Simulation summary

DFT (r2SCAN) gives interstitial C at the Σ27 35.4° asymmetric GB (1 -4 1)/(-11 -4 5) in fcc Cu (65 sites prescreened with a machine-learned potential, this one at rank 47 from the most stable, 1.23 solute atoms per square nanometre) (remark: not checked against measurements) a solute energy relative to that at its most favourable site in bulk Cu (negative values indicate a segregation tendency) of -0.32 eV.